First-principles data

ωB97M-V/SMD//B3LYP-D4 predicts that the aqueous cleavage of the Hf-O bond of Hf(OH)3-OHf(OH)3 (a cluster model of HfO2) by HF2⁻ (4 further explicit waters, etchant at 1 mol/L, a path on which the metal first binds the new group) (remark: this method missed its lab check; includes the metal's uptake of water; the metal may hold too few waters; forms with a further bridge, which can be much lower, were left out) has an electronic energy of the reactant complex relative to the separated reactants of -209.2 kJ/mol, an electronic energy of the first transition state relative to the separated reactants (Hf-F forms) of -179.3 kJ/mol, an electronic energy of the first intermediate relative to the separated reactants (with the bond whole and a new group other than water on the metal) of -232.7 kJ/mol, an electronic energy of the second transition state relative to the separated reactants (Hf-F forms) of -199.1 kJ/mol, an electronic energy of the second intermediate relative to the separated reactants (with the bond whole and a new group other than water on the metal) of -269.7 kJ/mol and an electronic energy of the third transition state relative to the separated reactants (Hf-O breaks) of -216.7 kJ/mol.
ωB97M-V/SMD//B3LYP-D4 gives Si–Si bond cleavage in the SiGe cluster model Si(OH)3-Si(GeH3)3 by HF2⁻ in aqueous solution (with 3 extra explicit water molecules and 1 M etchant, via an associative route) (remark: this method missed its lab check) an electronic energy of the reactant complex relative to the separated reactants of -62.6 kJ/mol, an electronic energy of the first transition state relative to the separated reactants (Si-F forms) of -26.3 kJ/mol, an electronic energy of the first intermediate relative to the separated reactants (adduct) of -52.6 kJ/mol, an electronic energy of the second intermediate relative to the separated reactants (with the bond broken and a new group on the center) of -62.8 kJ/mol, an electronic energy of the third transition state relative to the separated reactants (2 H transfers) of -35.9 kJ/mol and an electronic energy of the product complex relative to the separated reactants of -165.7 kJ/mol.
ωB97M-V/SMD//B3LYP-D4 gives the aqueous cleavage of the Si-O bond of SiF3-OSiH3 (a cluster model of SiO2) by H3PO4 (no further explicit waters, etchant at 1 mol/L, associative path) (remark: this method missed its lab check) an electronic energy of the reactant complex relative to the separated reactants of -29.9 kJ/mol, an electronic energy of the first transition state relative to the separated reactants (Si-O forms) of -29.5 kJ/mol, an electronic energy of the first intermediate relative to the separated reactants (adduct) of -35.2 kJ/mol, an electronic energy of the second transition state relative to the separated reactants (H transfer) of -2.2 kJ/mol, an electronic energy of the second intermediate relative to the separated reactants (adduct) of -9.0 kJ/mol and an electronic energy of the third transition state relative to the separated reactants (Si-O breaks) of 1.3 kJ/mol.
ωB97M-V/SMD//B3LYP-D4 gives the aqueous cleavage of the Si-N bond of Si(CH2SiH3)(OH)2-NHSiH3 (a cluster model of SiCN) by H2F3⁻ (3 further explicit waters, etchant at 1 mol/L, associative path) (remark: this method missed its lab check) an electronic energy of the reactant complex relative to the separated reactants of -50.5 kJ/mol, an electronic energy of the first transition state relative to the separated reactants (Si-F forms) of -32.0 kJ/mol, an electronic energy of the intermediate relative to the separated reactants (adduct) of -81.4 kJ/mol, an electronic energy of the second transition state relative to the separated reactants (Si-N breaks) of -84.7 kJ/mol and an electronic energy of the product complex relative to the separated reactants of -116.2 kJ/mol.
ωB97M-V/SMD//B3LYP-D4 gives Sn-O bond breaking by H3PO4(aq) in SnO2 modeled as a Sn(OH)3-OSn(OH)3 cluster (microsolvated with 1 extra explicit H₂O, c(etchant) = 1 mol L⁻¹, new group adds to the metal first) (remark: this method missed its lab check; includes the metal's uptake of water; the metal may hold too few waters; forms with a further bridge, which can be much lower, were left out) an electronic energy of the reactant complex relative to the separated reactants of -103.5 kJ/mol, an electronic energy of the first transition state relative to the separated reactants (Sn-O forms) of -102.7 kJ/mol, an electronic energy of the first intermediate relative to the separated reactants (with the bond whole and a new group other than water on the metal) of -158.5 kJ/mol, an electronic energy of the second transition state relative to the separated reactants (H transfer) of -126.7 kJ/mol, an electronic energy of the second intermediate relative to the separated reactants (with the bond whole and a new group other than water on the metal) of -149.2 kJ/mol and an electronic energy of the third transition state relative to the separated reactants (Sn-O breaks) of -111.7 kJ/mol.
ωB97M-V/SMD//B3LYP-D4 predicts that the reaction in which HO2⁻ in water oxidizes the silicon–silicon bond of the Si model cluster Si(SiH3)F2-SiH3 (2 extra explicit H2O, [etchant] = 1 M, multistep oxidation pathway) (remark: this method missed its lab check) has an electronic energy of the reactant complex relative to the separated reactants of -35.6 kJ/mol, an electronic energy of the first transition state relative to the separated reactants (Si-O forms) of -34.2 kJ/mol, an electronic energy of the intermediate relative to the separated reactants (adduct) of -115.3 kJ/mol, an electronic energy of the second transition state relative to the separated reactants (Si-O forms, Si-Si breaks, O-O breaks and H transfer) of -83.0 kJ/mol and an electronic energy of the product complex relative to the separated reactants of -674.1 kJ/mol.
ωB97M-V/SMD//B3LYP-D4 predicts that OH⁻ attack on the Si-O bond of Si(OH)3-OH in water (with 2 extra explicit water molecules and 1 M etchant, via an associative route) (remark: this method missed its lab check) has an electronic energy of the reactant complex relative to the separated reactants of -85.7 kJ/mol, an electronic energy of the first transition state relative to the separated reactants (Si-O forms) of -37.0 kJ/mol, an electronic energy of the intermediate relative to the separated reactants (adduct) of -72.8 kJ/mol, an electronic energy of the second transition state relative to the separated reactants (Si-O breaks) of -37.5 kJ/mol and an electronic energy of the product complex relative to the separated reactants of -81.1 kJ/mol.
ωB97M-V/SMD//B3LYP-D4 gives Mo-O bond breaking by HF(aq) in MoO3 modeled as a MoO2(OH)-OMoO2OH cluster (pathway with the entering group first bound to the metal, at 1 M etchant with 6 more explicit waters) (remark: this method missed its lab check; includes the metal's uptake of water; the metal may hold too few waters; forms with a further bridge, which can be much lower, were left out) an electronic energy of the reactant complex relative to the separated reactants of -83.9 kJ/mol, an electronic energy of the first transition state relative to the separated reactants (Mo-F forms and H transfer) of -75.6 kJ/mol, an electronic energy of the first intermediate relative to the separated reactants (with the bond whole and a new group other than water on the metal) of -118.0 kJ/mol, an electronic energy of the second transition state relative to the separated reactants (H transfer) of -86.5 kJ/mol, an electronic energy of the second intermediate relative to the separated reactants (with the bond whole and a new group other than water on the metal) of -102.6 kJ/mol and an electronic energy of the third transition state relative to the separated reactants (Mo-O breaks) of -61.9 kJ/mol.
ωB97M-V/SMD//B3LYP-D4 gives HF2⁻-mediated Ge–O bond scission in the GeO2 model cluster Ge(OH)3-OGe(OH)3 in water (no added explicit waters, c(etchant) = 1 mol dm⁻³, via an associative pathway) (remark: this method missed its lab check; with so few waters the separated reactants lie too high, so the etchant seems too reactive) an electronic energy of the reactant complex relative to the separated reactants of -71.0 kJ/mol, an electronic energy of the first transition state relative to the separated reactants (Ge-F forms) of -61.1 kJ/mol, an electronic energy of the intermediate relative to the separated reactants (adduct) of -73.8 kJ/mol and an electronic energy of the product complex relative to the separated reactants of -106.0 kJ/mol.
ωB97M-V/SMD//B3LYP-D4 predicts that the aqueous-phase reaction GaCl2(H2O)-NHGa(OH)2(H2O) + H2O2 breaking the Ga-N bond but not the O-O bond of H2O2 (cluster model of GaN) (pathway with the entering group first bound to the metal, at 1 M etchant with 3 more explicit waters) (remark: this method missed its lab check; includes the metal's uptake of water; the metal may hold too few waters; forms with a further bridge, which can be much lower, were left out) has an electronic energy of the reactant complex relative to the separated reactants of -62.6 kJ/mol, an electronic energy of the first transition state relative to the separated reactants (Ga-O forms and H transfer) of -41.7 kJ/mol, an electronic energy of the intermediate relative to the separated reactants (with the bond whole and a new group other than water on the metal) of -62.4 kJ/mol, an electronic energy of the second transition state relative to the separated reactants (Ga-N breaks) of -4.7 kJ/mol and an electronic energy of the product complex relative to the separated reactants of -76.4 kJ/mol.
ωB97M-V/SMD//B3LYP-D4 gives F⁻ attack on the Si-Si bond of SiH3-SiH3 in aqueous solution (silicon cluster model) (with 2 extra explicit water molecules and 1 M etchant, via an associative route) (remark: this method missed its lab check) an electronic energy of the reactant complex relative to the separated reactants of -19.7 kJ/mol, an electronic energy of the first transition state relative to the separated reactants (Si-F forms) of -12.0 kJ/mol, an electronic energy of the first intermediate relative to the separated reactants (adduct) of -15.3 kJ/mol, an electronic energy of the second intermediate relative to the separated reactants (with the bond broken and a new group on the center) of 30.1 kJ/mol, an electronic energy of the third intermediate relative to the separated reactants (with the bond broken and a new group on the center) of 14.9 kJ/mol and an electronic energy of the fourth transition state relative to the separated reactants (H transfer) of 25.3 kJ/mol.
ωB97M-V/SMD//B3LYP-D4 gives OH⁻-mediated Si–Ge bond breaking with N(CH3)4⁺ participation in the SiGe model compound Si(OH)3-GeH3 in water (associative mechanism, 3 additional explicit waters, preformed etchant complex at 1 mol/L) (remark: this method missed its lab check) an electronic energy of the reactant complex relative to the separated reactants of -91.8 kJ/mol, an electronic energy of the first transition state relative to the separated reactants (Si-O forms) of -46.9 kJ/mol, an electronic energy of the first intermediate relative to the separated reactants (adduct) of -83.0 kJ/mol, an electronic energy of the second transition state relative to the separated reactants (Si-Ge breaks) of -79.5 kJ/mol, an electronic energy of the second intermediate relative to the separated reactants (with the bond broken and a new group on the center) of -123.3 kJ/mol and an electronic energy of the third transition state relative to the separated reactants (H transfer) of -88.2 kJ/mol.
ωB97M-V/SMD//B3LYP-D4 predicts that the aqueous oxidation of the Ge-H bond of Ge(GeH3)3-H (a germanium cluster model) by H2O2 with HF (microsolvated by 3 additional waters, 1 M etchant with its components preassociated, oxidation in a single step) (remark: this method missed its lab check) has an electronic energy of the reactant complex relative to the separated reactants of -27.1 kJ/mol and an electronic energy of the product complex relative to the separated reactants of -392.9 kJ/mol.
ωB97M-V/SMD//B3LYP-D4 gives the aqueous-phase hydrolysis of the Hf-O linkage by H3O⁺ in the HfF3-OHf(OH)3 cluster representing HfO2 (1 M etchant, +3 explicit H2O, hydrolytic cleavage) (remark: this method missed its lab check; includes the metal's uptake of water; the metal may hold too few waters; forms with a further bridge, which can be much lower, were left out) an electronic energy of the reactant complex relative to the separated reactants of -231.9 kJ/mol, an electronic energy of the transition state relative to the separated reactants (Hf-O breaks) of -157.6 kJ/mol and an electronic energy of the product complex relative to the separated reactants of -181.5 kJ/mol.
ωB97M-V/SMD//B3LYP-D4 gives the aqueous oxidation of the Si-C bond of Si(OH)F2-CH3 (a cluster model of a low-k organosilicate) by H2O2 (3 further explicit waters, etchant at 1 mol/L, multistep oxidation) (remark: this method missed its lab check) an electronic energy of the reactant complex relative to the separated reactants of -31.3 kJ/mol, an electronic energy of the first transition state relative to the separated reactants (Si-O forms and H transfer) of 0.7 kJ/mol, an electronic energy of the intermediate relative to the separated reactants (adduct) of 0.2 kJ/mol and an electronic energy of the product complex relative to the separated reactants of -369.9 kJ/mol.
ωB97M-V/SMD//B3LYP-D4 gives aqueous-phase Si-N cleavage by HF + HCl in Si(NHSiH3)(NH2)2-NH2 (SiN cluster model) (associative mechanism, 3 additional explicit waters, preformed etchant complex at 1 mol/L) (remark: this method missed its lab check) an electronic energy of the reactant complex relative to the separated reactants of -111.5 kJ/mol, an electronic energy of the first transition state relative to the separated reactants (Si-O forms) of -102.1 kJ/mol, an electronic energy of the first intermediate relative to the separated reactants (adduct) of -137.4 kJ/mol, an electronic energy of the second intermediate relative to the separated reactants (adduct) of -142.2 kJ/mol, an electronic energy of the second transition state relative to the separated reactants (2 H transfers) of -138.7 kJ/mol and an electronic energy of the third intermediate relative to the separated reactants (adduct) of -171.5 kJ/mol.